C4H12Pb (space group Pnma)
functional: r2SCAN+D3(BJ)
D_calc: 2.613 g/cm^3
average nearest-neighbor distance ⟨dNN⟩: 1.155 Å
cell parameter a: 13.38 Å
unit-cell parameter b: 7.962 Å
lattice parameter c: 6.382 Å
Pb-site bond length averaged over the 4 nearest neighbours: 2.244 Å

RhCu3Al3 (space group R3m)
functional: r2SCAN
D_calc: 6.670 g/cm^3
average nearest-neighbor distance ⟨dNN⟩: 2.565 Å
cell parameter a: 2.756 Å
lattice parameter c: 42.52 Å
Rh-site bond length averaged over the 12 nearest neighbours: 2.663 Å